PbAs₂Te₄ (space group R3̄m) by rVV10 => volume per atom 31.2 A^3/atom
V₂MoCo₉ (space group P3̄m1) by DFT (PBEsol) => volume per atom 10.7 A^3/atom
Ca₂MgTeO₆ (space group C2/m) by r2SCAN meta-GGA => volume per atom 11.7 A^3/atom
V₅RhAl₂ (space group P4̄m2) by r2SCAN+SOC => volume per atom 13.5 A^3/atom
MgZn2S2Se (space group P3m1), +1% biaxial strain in the (0001) plane by DFT (PBEsol) => volume per atom 21.7 A^3/atom
LiBaN (space group P42/mmc) by PET-OMat-S (machine-learned potential) => volume per atom 21.2 A^3/atom
Ag3Co3Se5S (space group Cm) by MACE-MPA-0+D3(BJ) (machine-learned potential) => volume per atom 18.7 A^3/atom
Ga₃BSb₄ (space group P4̄m2) by r2SCAN+D3(BJ) => volume per atom 25.6 A^3/atom
LaAg2Al2 (space group I4/mmm) by r2SCAN+D3(BJ)+SOC => volume per atom 21.1 A^3/atom
La₂AlGa (space group Pm) by HSE03 => volume per atom 29.0 A^3/atom
CaH₄O₂BrCl (space group Cm) by HSE06 hybrid DFT => volume per atom 18.4 A^3/atom
Mg₂TiTaN₄ (space group P2/m) by SevenNet-0 (machine-learned potential) => volume per atom 10.3 A^3/atom
pyrite-type SiN₂, ε_biax = +2.4% in the (001) plane by GFN1-xTB (tight binding) => volume per atom 8.0 A^3/atom
Hf₂CuGe (space group P4/mmm) by N12 => volume per atom 16.8 A^3/atom
Mg₄YSc₃Ir₂ (space group Amm2), ε_biax = -2.25% in the (010) plane by AM05 => volume per atom 20.6 A^3/atom
Rb₂PdSe₂ (space group Immm) by DFT (PBEsol) => volume per atom 28.6 A^3/atom
CuGeAsTe (space group R3m) by DFT (PBEsol) => volume per atom 24.2 A^3/atom
Mo₂CuRh (space group I4/mmm) by DFT-LDA => volume per atom 13.6 A^3/atom
TaTiSn₂C₄ (space group P3m1) by PET-OMat-S (machine-learned potential) => volume per atom 15.2 A^3/atom
SnPbGe₃Si₃ (space group Pm), ε_biax = +2% in the (001) plane by DFT (PBEsol) => volume per atom 25.5 A^3/atom
CsNa₂As (space group R3̄m) by PET-MAD-S 1.6 (machine-learned potential) => volume per atom 34.0 A^3/atom
MgCd₂Se₂Te (space group Imm2) by PET-OMAD-S (machine-learned potential) => volume per atom 29.5 A^3/atom
Zr₂PdSb₃ (space group P4̄m2) by PET-MAD-S 1.6 (machine-learned potential) => volume per atom 22.6 A^3/atom
GaAuBi2 (space group R3m), at 3 GPa by r2SCAN-L => volume per atom 30.6 A^3/atom